S substituting for Rh at the Σ3 (112)[1-10] symmetric tilt grain boundary in CsCl-type RhAl, substituting on the most open Rh site, one solute atom per 0.87 nm²; r2SCAN meta-GGA (remark: not checked against measurements); segregation energy from substitutional solution in the RhAl bulk (negative when the solute is bound): -1.08 eV
Al-site Rh at the coincidence interface of RhAl(110) on O-terminated α-quartz SiO$_2$(0001), 10:6 surface-cell coincidence at 0° rotation, SiO$_2$ strained by 0.9% and -1.1%, one antisite atom per 1.25 nm²; r2SCAN meta-GGA (remark: not checked against measurements; an idealized interface, with no sites tried inside the SiO2; the partner has distorted); impurity segregation energy at the most favourable site with respect to a substitutional lattice site in bulk RhAl (negative = exothermic): 0.33 eV